DFT results

Task: estimate the G0W0 from r2SCAN result for CaGaGe (P63/mmc).
Answer: lifetime of electrons at 2 eV by G0W0 10.3 fs, inelastic mean free path of electrons at 2 eV by G0W0 5.5 nm, inelastic mean free path of electrons at 5 eV by G0W0 0.9 nm, lifetime of holes at 2 eV by G0W0 9.5 fs and inelastic mean free path of holes at 2 eV by G0W0 4.42 nm

Task: estimate the G0W0 from r2SCAN result for Hf3Te2 (I4/mmm).
Answer: lifetime of electrons at 2 eV by G0W0 4.9 fs, inelastic mean free path of electrons at 2 eV by G0W0 1.91 nm, inelastic mean free path of electrons at 5 eV by G0W0 0.6 nm, lifetime of holes at 2 eV by G0W0 3.6 fs and inelastic mean free path of holes at 2 eV by G0W0 1.0 nm

Q: What does G0W0 from r2SCAN give for CdLa$_2$N (Cmcm, no. 63)?
A: The lifetime of electrons at 2 eV by G0W0 is 7.6 fs, the inelastic mean free path of electrons at 2 eV by G0W0 is 0.8 nm, the inelastic mean free path of electrons at 5 eV by G0W0 is 0.3 nm, the lifetime of holes at 2 eV by G0W0 is 6.1 fs and the inelastic mean free path of holes at 2 eV by G0W0 is 2.1 nm.

Q: What does G0W0 from r2SCAN give for Ta4Ru (I4/m)?
A: The lifetime of electrons at 2 eV by G0W0 is 9.0 fs, the inelastic mean free path of electrons at 2 eV by G0W0 is 3.24 nm, the inelastic mean free path of electrons at 5 eV by G0W0 is 0.6 nm, the lifetime of holes at 2 eV by G0W0 is 6.1 fs and the inelastic mean free path of holes at 2 eV by G0W0 is 1.8 nm.

Q: What does G0W0 from r2SCAN give for AlCo$_3$Lu$_2$ (R-3m, no. 166)?
A: The lifetime of electrons at 2 eV by G0W0 is 4.1 fs, the inelastic mean free path of electrons at 2 eV by G0W0 is 1.1 nm, the inelastic mean free path of electrons at 5 eV by G0W0 is 0.67 nm, the lifetime of holes at 2 eV by G0W0 is 4.4 fs and the inelastic mean free path of holes at 2 eV by G0W0 is 0.7 nm.

Q: What does G0W0 from r2SCAN give for In$_3$Se$_2$ (R-3m, no. 166)?
A: The lifetime of electrons at 2 eV by G0W0 is 14.0 fs, the inelastic mean free path of electrons at 2 eV by G0W0 is 9.5 nm, the inelastic mean free path of electrons at 5 eV by G0W0 is 1.6 nm, the lifetime of holes at 2 eV by G0W0 is 9.3 fs and the inelastic mean free path of holes at 2 eV by G0W0 is 4.4 nm.

Task: estimate the G0W0 from r2SCAN result for Ti$_3$ZrN$_4$ (Cmmm, no. 65).
Answer: lifetime of electrons at 2 eV by G0W0 2.7 fs, inelastic mean free path of electrons at 2 eV by G0W0 0.6 nm, inelastic mean free path of electrons at 5 eV by G0W0 0.3 nm, lifetime of holes at 2 eV by G0W0 4.7 fs and inelastic mean free path of holes at 2 eV by G0W0 3.7 nm

Task: estimate the G0W0 from r2SCAN result for Ag$_4$TeSe$_5$ (I4/m, no. 87).
Answer: lifetime of electrons at 2 eV by G0W0 8.5 fs, inelastic mean free path of electrons at 2 eV by G0W0 3.5 nm, inelastic mean free path of electrons at 5 eV by G0W0 1.39 nm, lifetime of holes at 2 eV by G0W0 3.1 fs and inelastic mean free path of holes at 2 eV by G0W0 1.4 nm

Task: estimate the G0W0 from r2SCAN result for AgCu$_3$ (P4/nmm, no. 129).
Answer: lifetime of electrons at 2 eV by G0W0 12.2 fs, inelastic mean free path of electrons at 2 eV by G0W0 16.4 nm, inelastic mean free path of electrons at 5 eV by G0W0 2.9 nm, lifetime of holes at 2 eV by G0W0 22.5 fs and inelastic mean free path of holes at 2 eV by G0W0 2.5 nm

Task: estimate the G0W0 from r2SCAN result for Cu$_4$KAs$_2$ (R-3m, no. 166).
Answer: lifetime of electrons at 2 eV by G0W0 11.2 fs, inelastic mean free path of electrons at 2 eV by G0W0 5.9 nm, inelastic mean free path of electrons at 5 eV by G0W0 1.5 nm, lifetime of holes at 2 eV by G0W0 6.9 fs and inelastic mean free path of holes at 2 eV by G0W0 0.83 nm

Task: estimate the G0W0 from r2SCAN result for Y$_2$Si$_3$ (Imm2, no. 44).
Answer: lifetime of electrons at 2 eV by G0W0 7.5 fs, inelastic mean free path of electrons at 2 eV by G0W0 4.1 nm, inelastic mean free path of electrons at 5 eV by G0W0 0.78 nm, lifetime of holes at 2 eV by G0W0 6.0 fs and inelastic mean free path of holes at 2 eV by G0W0 2.4 nm

Q: What does G0W0 from r2SCAN give for L10 AlTi?
A: The lifetime of electrons at 2 eV by G0W0 is 4.18 fs, the inelastic mean free path of electrons at 2 eV by G0W0 is 1.6 nm, the inelastic mean free path of electrons at 5 eV by G0W0 is 0.7 nm, the lifetime of holes at 2 eV by G0W0 is 4.3 fs and the inelastic mean free path of holes at 2 eV by G0W0 is 2.1 nm.

Task: estimate the G0W0 from r2SCAN result for BaBi2 (P21/m).
Answer: lifetime of electrons at 2 eV by G0W0 7.9 fs, inelastic mean free path of electrons at 2 eV by G0W0 3.7 nm, inelastic mean free path of electrons at 5 eV by G0W0 1.0 nm, lifetime of holes at 2 eV by G0W0 8.5 fs and inelastic mean free path of holes at 2 eV by G0W0 3.0 nm

Task: estimate the G0W0 from r2SCAN result for Ta$_2$Se$_3$ (P2$_1$/m, no. 11).
Answer: lifetime of electrons at 2 eV by G0W0 5.5 fs, inelastic mean free path of electrons at 2 eV by G0W0 1.5 nm, inelastic mean free path of electrons at 5 eV by G0W0 0.6 nm, lifetime of holes at 2 eV by G0W0 4.3 fs and inelastic mean free path of holes at 2 eV by G0W0 1.3 nm

Task: estimate the G0W0 from r2SCAN result for Ni4Ga3Ge (R3).
Answer: lifetime of electrons at 2 eV by G0W0 9.7 fs, inelastic mean free path of electrons at 2 eV by G0W0 5.9 nm, inelastic mean free path of electrons at 5 eV by G0W0 2.6 nm, lifetime of holes at 2 eV by G0W0 9.0 fs and inelastic mean free path of holes at 2 eV by G0W0 0.7 nm

Q: What does G0W0 from r2SCAN give for Bi$_2$Mg (Fd-3m, no. 227)?
A: The lifetime of electrons at 2 eV by G0W0 is 7.0 fs, the inelastic mean free path of electrons at 2 eV by G0W0 is 6.2 nm, the inelastic mean free path of electrons at 5 eV by G0W0 is 1.08 nm, the lifetime of holes at 2 eV by G0W0 is 6.7 fs and the inelastic mean free path of holes at 2 eV by G0W0 is 6.2 nm.

Task: estimate the G0W0 from r2SCAN result for Cu$_4$CaP$_3$ (P4/mmm, no. 123).
Answer: lifetime of electrons at 2 eV by G0W0 12.1 fs, inelastic mean free path of electrons at 2 eV by G0W0 5.6 nm, inelastic mean free path of electrons at 5 eV by G0W0 1.9 nm, lifetime of holes at 2 eV by G0W0 6.7 fs and inelastic mean free path of holes at 2 eV by G0W0 2.1 nm

Q: What does G0W0 from r2SCAN give for ScZr4N (C2/c)?
A: The lifetime of electrons at 2 eV by G0W0 is 3.7 fs, the inelastic mean free path of electrons at 2 eV by G0W0 is 0.7 nm, the inelastic mean free path of electrons at 5 eV by G0W0 is 0.2 nm, the lifetime of holes at 2 eV by G0W0 is 2.0 fs and the inelastic mean free path of holes at 2 eV by G0W0 is 0.4 nm.

Q: What does G0W0 from r2SCAN give for Ga$_3$IrY$_2$ (P6$_3$/mmc, no. 194) (start: r²SCAN)?
A: The lifetime of electrons at 2 eV by G0W0 is 11.4 fs, the inelastic mean free path of electrons at 2 eV by G0W0 is 2.8 nm, the lifetime of holes at 2 eV by G0W0 is 5.3 fs, the inelastic mean free path of holes at 2 eV by G0W0 is 0.9 nm and the inelastic mean free path of electrons at 5 eV by G0W0 is 0.6 nm.

Task: estimate the G0W0 from r2SCAN result for Sc3Te2S2 (C2/m).
Answer: lifetime of electrons at 2 eV by G0W0 2.1 fs, inelastic mean free path of electrons at 2 eV by G0W0 0.3 nm, inelastic mean free path of electrons at 5 eV by G0W0 0.7 nm, lifetime of holes at 2 eV by G0W0 9.4 fs and inelastic mean free path of holes at 2 eV by G0W0 3.0 nm

Task: estimate the G0W0 from r2SCAN result for MoPt (Pmma).
Answer: lifetime of electrons at 2 eV by G0W0 6.5 fs, inelastic mean free path of electrons at 2 eV by G0W0 2.32 nm, inelastic mean free path of electrons at 5 eV by G0W0 1.4 nm, lifetime of holes at 2 eV by G0W0 7.5 fs and inelastic mean free path of holes at 2 eV by G0W0 3.3 nm

Q: What does G0W0 from r2SCAN give for D023 InPd$_3$?
A: The lifetime of electrons at 2 eV by G0W0 is 10.7 fs, the inelastic mean free path of electrons at 2 eV by G0W0 is 10.9 nm, the inelastic mean free path of electrons at 5 eV by G0W0 is 2.8 nm, the lifetime of holes at 2 eV by G0W0 is 4.0 fs and the inelastic mean free path of holes at 2 eV by G0W0 is 0.7 nm.

Q: What does G0W0 from r2SCAN give for Ti$_2$ZrN (P6$_3$/mmc, no. 194)?
A: The lifetime of electrons at 2 eV by G0W0 is 4.0 fs, the inelastic mean free path of electrons at 2 eV by G0W0 is 1.0 nm, the inelastic mean free path of electrons at 5 eV by G0W0 is 0.3 nm, the lifetime of holes at 2 eV by G0W0 is 2.5 fs and the inelastic mean free path of holes at 2 eV by G0W0 is 0.61 nm.

Q: What does G0W0 from r2SCAN give for Al$_2$MgSi$_2$ (P-3m1, no. 164)?
A: The lifetime of electrons at 2 eV by G0W0 is 10.6 fs, the inelastic mean free path of electrons at 2 eV by G0W0 is 9.5 nm, the inelastic mean free path of electrons at 5 eV by G0W0 is 2.76 nm, the lifetime of holes at 2 eV by G0W0 is 8.5 fs and the inelastic mean free path of holes at 2 eV by G0W0 is 6.7 nm.